r2SCAN run on X1-neodymium oxyorthosilicate finished: shortest Si–O distance = 1.60 Å, shortest Nd–O distance = 2.35 Å